Task: estimate the r2SCAN+rVV10 with HSE06 band edges result for tetragonal zirconia-type ZrO2(101) covered by Zn(0001).
Answer: n-type Schottky barrier height 1.41 eV

Task: estimate the r2SCAN+rVV10 with HSE06 band edges result for the Ti3C2Cl2/ML WSe2 junction (remark: this method failed a lab check: a barrier's change between two contacts, against spectra).
Answer: n-type Schottky barrier height 1.111 eV and p-type Schottky barrier height 0.638 eV

Task: estimate the r2SCAN+rVV10 with HSE06 band edges result for a ZrSe3/ZrSe2 van der Waals heterostructure.
Answer: ΔEc (ZrSe3 relative to ZrSe2) 0.323 eV

Task: estimate the r2SCAN+rVV10 result for AlTaO4(010)/K2O(110).
Answer: interfacial work of separation 1.63 J m⁻², shortest nearest-neighbour distance across the interface 1.82 angstrom and interface dipole (ID) 4.04 eV

Q: What does DFT-r2SCAN give for amorphous Ho2Si2O7 deposited on Si (remark: a learned potential made the glass; this method failed its lab check)?
A: The density of the dielectric is 5.443 g/cm³ and the electronic dielectric constant of the gate insulator is 2.936.

Task: estimate the r2SCAN with HSE06 band edges result for the ZnTe(001)/Ni3Sn4 interface (remark: this method failed its lab check).
Answer: n-type Schottky barrier height 1.45 eV and p-type Schottky barrier height 0.50 eV

Task: estimate the HSE06 + SOC result for the interface of Zn0.875Hg0.125Te with ZnTe, coherently strained to (110)-oriented ZnTe.
Answer: ΔEc (ZnTe relative to Zn0.875Hg0.125Te) 0.246 eV, ΔEv (Zn0.875Hg0.125Te relative to ZnTe) 0.140 eV, calculated Eg(Hg0.125Zn0.875Te) 1.603 eV and calculated Eg(ZnTe) 1.989 eV

Task: estimate the r2SCAN with HSE06 band edges result for Cu2As on Ga2AsSb(001) (remark: this method failed its lab check).
Answer: n-type Schottky barrier height 0.17 eV and p-type Schottky barrier height 0.25 eV

Q: What does r2SCAN+rVV10 give for Mo3B2(100)/Mg3Nb6O11(01-12) (remark: this method failed a lab check: work of separation)?
A: The interfacial work of separation is 3.09 J m⁻².

Task: estimate the r2SCAN+rVV10 result for P63/mmc Co(0001) on P-3m1 TiSe2(0001).
Answer: interfacial work of separation 1.38 J m⁻², shortest nearest-neighbour distance across the interface 2.33 angstrom and Φ(Co) − Φ(TiSe2) -0.23 eV

Q: What does r2SCAN+rVV10 with HSE06 band edges give for the Sc(0001)/ML α-In2Se3 (tetrahedral In down) junction (remark: the sheet didn't stay whole; this method failed a lab check: a barrier's change between two contacts, against spectra)?
A: The n-type Schottky barrier height is 0.394 eV and the p-type Schottky barrier height is 1.143 eV.

Task: estimate the r2SCAN+rVV10 with HSE06 band edges result for the TiSe2/ML MoSSe (Se side down) junction (remark: this method failed a lab check: a barrier's change between two contacts, against spectra).
Answer: n-type Schottky barrier height 1.682 eV and p-type Schottky barrier height 0.266 eV

Q: What does r2SCAN+rVV10 with HSE06 band edges give for P-3c1 Mg4Ta2O9(0001) on P63/mmc LiNbO2(0001)?
A: The ΔEv (Mg4Ta2O9 relative to LiNbO2) is -3.16 eV and the ΔEc (Mg4Ta2O9 relative to LiNbO2) is 0.37 eV.

Task: estimate the r2SCAN+rVV10 result for AuSn(10-10)/TaN(10-10) [P-6m2].
Answer: interfacial work of separation 1.01 J m⁻², shortest nearest-neighbour distance across the interface 2.23 angstrom and Φ(AuSn) − Φ(TaN) -1.06 eV

Q: What does r2SCAN+rVV10 with HSE06 band edges give for the 1T-TaS2/ML PdSe2 junction (remark: this method failed a lab check: a barrier's change between two contacts, against spectra)?
A: The n-type Schottky barrier height is 1.444 eV and the p-type Schottky barrier height is 0.801 eV.

Task: estimate the r2SCAN+rVV10 result for Pnma Ru2Si(100) on Cmcm MgTi2O5(001).
Answer: shortest nearest-neighbour distance across the interface 1.91 angstrom and interface dipole (ID) -0.06 eV

Q: What does r2SCAN+rVV10 with HSE06 band edges give for Fd-3m Pd13Te3(100) on F-43m AlP(100) (remark: this method failed a lab check: a barrier's change between two metals on one substrate)?
A: The n-type Schottky barrier height is 0.94 eV and the p-type Schottky barrier height is 1.33 eV.

Q: What does HSE06 + SOC give for the interface of ZnTe0.5Se0.5 with CdTe0.0625S0.9375, coherently strained to (001)-oriented InP?
A: The ΔEc (CdTe0.0625S0.9375 relative to ZnTe0.5Se0.5) is -0.942 eV, the ΔEv (ZnTe0.5Se0.5 relative to CdTe0.0625S0.9375) is 0.794 eV, the calculated Eg(ZnSe0.5Te0.5) is 1.938 eV and the calculated Eg(CdS0.9375Te0.0625) is 1.790 eV.

Task: estimate the DFT-HSE06 result for scandium impurity on the Ti site at the C49 TiSi2(021)/Si(110) interface (incorporated dose: 1.19x10^14 at/cm2) (remark: an idealized interface; the same calculation in r2SCAN failed its lab check).
Answer: n-type SBH modulation by the interfacial dopant, relative to the undoped contact -0.01 eV

Task: estimate the r2SCAN+rVV10 result for Y2C3(100)/t-HfO2(001) (remark: this method failed a lab check: work of separation).
Answer: interfacial work of separation 2.15 J m⁻²

Task: estimate the r2SCAN+rVV10 result for HfS2(0001)/Mg2Ge(110).
Answer: interfacial work of separation 0.46 J m⁻², shortest nearest-neighbour distance across the interface 2.61 angstrom and interface dipole (ID) 1.11 eV

Q: What does r2SCAN+rVV10 with HSE06 band edges give for a LaNi2(110)/La2Hf2O7(110) Schottky contact (remark: this method failed a lab check: a barrier's change between two metals on one substrate)?
A: The n-type Schottky barrier height is 1.32 eV and the p-type Schottky barrier height is 4.58 eV.

Q: What does r2SCAN+rVV10 give for Zr(10-11)/Nb4O5(201)?
A: The interfacial work of separation is 3.09 J m⁻², the shortest nearest-neighbour distance across the interface is 2.03 angstrom and the Φ(Zr) − Φ(Nb4O5) is 0.09 eV.

Q: What does r2SCAN with hybrid band edges give for amorphous Ga0.5Hf0.5O1.5N0.17 deposited on GaN (remark: a learned potential made the glass)?
A: The ΔEv (GaN relative to Ga0.5Hf0.5O1.5N0.17) is 0.601 eV.

Q: What does r2SCAN+rVV10 give for Ba3Nb2O8(0001)/Tl2O(0001)?
A: The interfacial work of separation is 0.28 J m⁻², the shortest nearest-neighbour distance across the interface is 3.75 angstrom and the interface dipole (ID) is -0.65 eV.

Task: estimate the r2SCAN+rVV10 result for P6/mmm NbAu2(10-10) on Cmc21 Ag2GeS3(100).
Answer: shortest nearest-neighbour distance across the interface 2.33 angstrom and interface dipole (ID) -1.07 eV

Task: estimate the r2SCAN+rVV10 with HSE06 band edges result for the LiCl(100)/CsF(100) interface.
Answer: ΔEv (LiCl relative to CsF) 0.08 eV and ΔEc (LiCl relative to CsF) 0.62 eV

Task: estimate the r2SCAN+rVV10 result for MoSi-terminated Mo5Si3(110) covered by Cd(0001).
Answer: interfacial work of separation 2.22 J m⁻², Wad (capped at 2γ_metal) 0.92 J m⁻², Young–Dupré contact angle 0 deg and interlayer distance at the interface 2.25 angstrom

Task: estimate the r2SCAN with hybrid band edges result for amorphous Ge0.6Ba0.4O1.6 deposited on 4H-SiC (remark: a learned potential made the glass; this method failed a lab check: barrier for electrons).
Answer: ΔEc (Ge0.6Ba0.4O1.6 relative to 4H-SiC) 0.338 eV

Q: What does r2SCAN+rVV10 give for InP(110)/InGaAs2(100) [zincblende (110)]?
A: The interfacial work of separation is 1.63 J m⁻², the smallest atom-to-atom distance between the two slabs is 2.37 angstrom and the interfacial dipole step Δ_dip is -0.09 eV.

Q: What does r2SCAN with hybrid band edges give for amorphous Hf0.9Zn0.1O1.38N0.35 deposited on GaN (remark: a learned potential made the glass; this method failed a lab check: barrier for electrons)?
A: The ΔEc (Hf0.9Zn0.1O1.38N0.35 relative to GaN) is 1.43 eV.

Q: What does a dielectric-dependent hybrid + SOC give for the interface of PbTiO3 with LaScO3, coherently strained to (001)-oriented NdScO3?
A: The ΔEv (PbTiO3 relative to LaScO3) is 1.137 eV, the calculated Eg(PbTiO3) is 2.327 eV and the calculated Eg(LaScO3) is 6.184 eV.